## ScGaAl2N4 (P-42m)
DFT-LDA results
mean atomic volume: 11 Å3/atom

## CrP (P63/mmc), on the lattice of CrAs
optB88-vdW results
net spin moment: 1.3 μB/atom

## Au4InSn (No. 5)
DFT (PBEsol) results
lattice parameter a: 8.704 Å
b: 4.925 Å
unit cell dimension c: 6.495 Å
crystal density: 14.60 g cm⁻³
⟨dNN⟩: 2.846 Å
cell angle beta (conventional cell): 123.4 deg

## Ga5BN6 (R3)
DFT (PBEsol) results
electron effective mass m*: 0.23 m_0

## SrIn2P2 (No. 194), +3% uniaxial strain parallel to [0001]
MACE-MPA-0 (machine-learned potential) results
strain-induced change in total energy: 6.033 meV atom⁻¹
σ (uniaxial, tension positive): 2.431 GPa

## HfWS2Se2 (P3m1)
r²SCAN+rVV10 results
remark: doubtful: it includes the strain energy of another functional's geometry
E_form: -1.1 eV atom⁻¹

## c-HfO2
DFT-LDA results
remark: doubtful: it includes the strain energy of another functional's geometry
E_form: -3.9 eV atom⁻¹
experimental value: HfO2 (monoclinic, P21/c): formation enthalpy = -1117.6 kJ/mol (298 K, combustion calorimetry)

## Pb3ZrRu2O9 (No. 65)
DFT (r2SCAN) results
E_form: -1.6 eV atom⁻¹

## Cd2HgS2Se (No. 44)
TASK results
calculated energy gap: 1.5 eV

## orthorhombic Ag2SO4 (Fddd), -3% biaxial strain in the (100) plane
DFT (r2SCAN) results
electron effective mass m*: 0.47 m_0

## ordered Sn0.5Ge0.5 (No. 225)
DFT (PBE) results
remark: without LO-TO splitting
highest Γ-point phonon frequency: 126 cm^-1

## Cd3AlGaSnO8 (Cm)
SCAN results
electron effective mass m*: 0.21 m_0